First-principles data

Crystal; System; Functional; Work function [eV]
Sr2MgAu; (110) film, about 8 Å thick (on the ordered crystal's own axes), with Pt for the outermost Au; r²SCAN; 2.51